According to harmonic transition-state theory on optB88-vdW//rev-vdW-DF2, the decomposition of Co(CO)3(NO)* to Co(CO)3* + NO* on Si-terminated CoSi2(111) with an overlayer of 16.1 Si atoms nm⁻² (1.12 nm² cell) (remark: the same calculation in rev-vdW-DF2 missed its lab check on clean surfaces' barriers) has a lg(k_fwd/s⁻¹) at 200 °C of 2.8, a lg(k_fwd/s⁻¹) at 300 °C of 4.7, a lg(k_fwd/s⁻¹) at 400 °C of 5.9, a log10 of the backward rate constant in site⁻¹ s⁻¹ at 300 °C and unit coverages of 8.9 and a log10 γ at 300 °C, γ = reaction probability per gas-surface collision of -6.0. According to harmonic transition-state theory on optB88-vdW//rev-vdW-DF2, the reaction Ru(C6H6)(chd)* → Ru(cyclo[CCHCHCHCHCH])(chd)* + H* on Ru(0001) precovered with 7.5 H per nm² (1.59 nm² cell, chd: 1,3-cyclohexadiene) (remark: the same calculation in rev-vdW-DF2 missed its lab check on clean surfaces' barriers; may be too fast, as any rise to the separated fragments isn't counted) has a lg(k_fwd/s⁻¹) at 200 °C of 5.6, a lg(k_fwd/s⁻¹) at 300 °C of 6.9 and a lg(k_fwd/s⁻¹) at 400 °C of 7.9. At the harmonic transition-state theory on RPBE//rev-vdW-DF2 level, Rh(acac)(CO)2* dissociation on Rh(211) (forming Rh(CO)2* + acac*) (acac: acetylacetonate) shows a lg(k_fwd/s⁻¹) at 200 °C of 8.5, a lg(k_fwd/s⁻¹) at 300 °C of 9.2, a lg(k_fwd/s⁻¹) at 400 °C of 9.7, a log10 of the backward rate constant in site⁻¹ s⁻¹ at 300 °C and unit coverages of 6.1 and a log10 γ at 300 °C, γ = reaction probability per gas-surface collision of 0.0. According to harmonic transition-state theory on rev-vdW-DF2, the reaction Ni(iPr-amd)* → Ni* + iPr-amd* on Al/Ni-terminated NiAl(110) (iPr-amd: N,N'-diisopropylacetamidinate) (remark: this method missed its lab check on barriers) has a lg(k_fwd/s⁻¹) at 200 °C of 2.5, a lg(k_fwd/s⁻¹) at 300 °C of 4.2, a lg(k_fwd/s⁻¹) at 400 °C of 5.4 and a log10 of the backward rate constant in site⁻¹ s⁻¹ at 300 °C and unit coverages of 6.5. According to harmonic transition-state theory on rev-vdW-DF2, the surface reaction cyclo[CH(O)CHCH2CHCHCH](ads) → cyclo[CH(O)CHCHCHCHCH](ads) + H(ads) on Ir(111) (remark: this method missed its lab check on barriers) has a lg(k_fwd/s⁻¹) at 200 °C of 7.7, a lg(k_fwd/s⁻¹) at 300 °C of 8.7, a lg(k_fwd/s⁻¹) at 400 °C of 9.4 and a log10 of the backward rate constant in site⁻¹ s⁻¹ at 300 °C and unit coverages of 5.0. At the harmonic transition-state theory on rev-vdW-DF2 level, the reaction MoO2(acac)2* → MoO2(CH3C(O)CC(CH3)O)(acac)* + H* on Mo(110) precovered with 11.4 Si per nm² (1.75 nm² cell, acac: acetylacetonate) (remark: this method missed its lab check on clean surfaces' barriers; the barrier may be too high, as the path starts above the reactants' lowest state; may be too fast, as any rise to the separated fragments isn't counted) shows a lg(k_fwd/s⁻¹) at 200 °C of -7.4, a lg(k_fwd/s⁻¹) at 300 °C of -4.7, a lg(k_fwd/s⁻¹) at 400 °C of -2.7 and a log10 γ at 300 °C, γ = reaction probability per gas-surface collision of 0.0. According to harmonic transition-state theory on rev-vdW-DF2, the reaction CNH* → CN* + H* on Si-terminated NbSi2(10-12) (remark: this method missed its lab check on barriers; the surface itself rearranges) has a lg(k_fwd/s⁻¹) at 200 °C of 0.9, a lg(k_fwd/s⁻¹) at 300 °C of 3.2, a lg(k_fwd/s⁻¹) at 400 °C of 4.8 and a log10 of the backward rate constant in site⁻¹ s⁻¹ at 300 °C and unit coverages of 3.3. According to harmonic transition-state theory on r2SCAN+rVV10//rev-vdW-DF2, the surface reaction Al(C2H5)2* + TaBr5* ⟶ Al(C2H5)2Br* + TaBr4* on the Al-terminated Al3Ta(110) slab (remark: the same calculation in rev-vdW-DF2 missed its lab check on barriers; a lower minimum lies just before the saddle) has a log10 of the forward rate constant in site⁻¹ s⁻¹ at 200 °C and unit coverages of 11.3, a log10 of the forward rate constant in site⁻¹ s⁻¹ at 300 °C and unit coverages of 11.3 and a log10 of the forward rate constant in site⁻¹ s⁻¹ at 400 °C and unit coverages of 11.3. At the harmonic transition-state theory on RPBE//rev-vdW-DF2 level, the reaction SiCl2I2* → SiCl2I* + I* on Si-terminated tetragonal MoSi2(112) (remark: an adsorbate has partly split; the reactant is unbound in this method, so this means little) shows a lg(k_fwd/s⁻¹) at 200 °C of 12.4, a lg(k_fwd/s⁻¹) at 300 °C of 12.4 and a lg(k_fwd/s⁻¹) at 400 °C of 12.4. At the harmonic transition-state theory on rev-vdW-DF2 level, the reaction Al(C2H5)2(Cp)* → Al(C2H5)2* + (Cp)* on Al-terminated RuAl(100) (remark: this method missed its lab check on barriers) shows a lg(k_fwd/s⁻¹) at 200 °C of 8.5, a lg(k_fwd/s⁻¹) at 300 °C of 9.4, a lg(k_fwd/s⁻¹) at 400 °C of 10.0, a log10 of the backward rate constant in site⁻¹ s⁻¹ at 300 °C and unit coverages of 9.3 and a log10 γ at 300 °C, γ = reaction probability per gas-surface collision of 0.0. According to harmonic transition-state theory on optB88-vdW//rev-vdW-DF2, splitting of chemisorbed CH3C(O)CHC(CH2)O into adsorbed CH3C(O)CHCCH2 and an oxygen adatom on Si-terminated NiSi2(111) (remark: the same calculation in rev-vdW-DF2 missed its lab check on barriers; the surface itself rearranges) has a lg(k_fwd/s⁻¹) at 200 °C of 6.7, a lg(k_fwd/s⁻¹) at 300 °C of 7.7, a lg(k_fwd/s⁻¹) at 400 °C of 8.4 and a log10 of the backward rate constant in site⁻¹ s⁻¹ at 300 °C and unit coverages of 7.9. According to harmonic transition-state theory on r2SCAN+rVV10//rev-vdW-DF2, CHNH2* → CHNH* + H* on Co(0001) (remark: the same calculation in rev-vdW-DF2 missed its lab check on barriers) has a lg(k_fwd/s⁻¹) at 200 °C of 4.2, a lg(k_fwd/s⁻¹) at 300 °C of 5.7, a lg(k_fwd/s⁻¹) at 400 °C of 6.8 and a log10 of the backward rate constant in site⁻¹ s⁻¹ at 300 °C and unit coverages of -1.2. At the harmonic transition-state theory on optB88-vdW//rev-vdW-DF2 level, cleavage of hydrogen from surface-bound CH3CHCH, with CH2CHCH and H both staying adsorbed, on C54-TiSi2(111) terminated by silicon (remark: the same calculation in rev-vdW-DF2 missed its lab check on barriers) shows a lg(k_fwd/s⁻¹) at 200 °C of -0.2, a lg(k_fwd/s⁻¹) at 300 °C of 2.1, a lg(k_fwd/s⁻¹) at 400 °C of 3.7 and a log10 of the backward rate constant in site⁻¹ s⁻¹ at 300 °C and unit coverages of 3.3. At the harmonic transition-state theory on RPBE//rev-vdW-DF2 level, the surface reaction between N(CH3)2* and N2H4* giving HN(CH3)2* and NH2NH* on tungsten (110) shows a log10 of the forward rate constant in site⁻¹ s⁻¹ at 200 °C and unit coverages of 7.9, a log10 of the forward rate constant in site⁻¹ s⁻¹ at 300 °C and unit coverages of 8.7, a log10 of the forward rate constant in site⁻¹ s⁻¹ at 400 °C and unit coverages of 9.3 and a log10 of the backward rate constant in site⁻¹ s⁻¹ at 300 °C and unit coverages of 2.9. According to harmonic transition-state theory on optB88-vdW//rev-vdW-DF2, the dissociation step SiF(a) → F(a) + Si(a) on PtSi(011) (Si-terminated, b < a < c) (remark: the same calculation in rev-vdW-DF2 missed its lab check on barriers) has a lg(k_fwd/s⁻¹) at 200 °C of 4.8, a lg(k_fwd/s⁻¹) at 300 °C of 6.2, a lg(k_fwd/s⁻¹) at 400 °C of 7.2 and a log10 of the backward rate constant in site⁻¹ s⁻¹ at 300 °C and unit coverages of 3.9.